## ZrNH (F-43m, No. 216)
PET-OMAD-S (machine-learned potential) results
incompressibility: 196 GPa

## RhCo2Sn (P4/mmm)
PBEsol results
incompressibility: 193 GPa